First-principles data

H-terminated Si(111) (one H per top Si atom) with 10.4 H per nm² additionally adsorbed, removal of one surface atom as SiH4(g), cell area 1.15 nm² by RPBE//r2SCAN+rVV10 (remark: not checked against measurements; a rebuilt layer, which a real surface needn't reach; an upper bound) -> E$_{removal}$ (easiest site found, any ligands from the surface) 3.23 eV
monoclinic HfO2 [P21/c], Cu on Hf's site, net spin 1 μB at charge 0 and 2 μB at charge -1, in a metastable form at charge -1 by DFT-HSE06 (remark: the same atoms are lower as another defect; such values missed their lab check) -> relaxation energy in charge state 0, from the equilibrium geometry of charge state -1 1.09 eV, Huang-Rhys parameter for charge state 0, from the relaxed geometry of charge state -1 24, effective phonon frequency ħΩ for charge state 0 in the 0/-1 configuration coordinate diagram 39 meV, relaxation energy in charge state -1, from the equilibrium geometry of charge state 0 1.16 eV, Huang-Rhys parameter for charge state -1, from the relaxed geometry of charge state 0 27, effective phonon frequency ħΩ for charge state -1 in the 0/-1 configuration coordinate diagram 37 meV
CHC adsorbed on the Al/Co-terminated CoAl(110) surface by rev-vdW-DF2 (remark: this method missed its lab check) -> E$_{form}$ using CH$_4$ gas and H$_2$ gas as references 2.43 eV
Ca2MgPd2 [Immm] by RPBE (remark: not checked against measurements) -> λ$_e$-ph 0.149, electron–phonon transport coupling parameter λ$_{tr}$ for current along a 0.138, electron–phonon transport coupling parameter λ$_{tr}$ for current along b 0.144, transport electron-phonon coupling constant λ$_{tr}$ along c 0.138, ω$_{log}$ 13.4 meV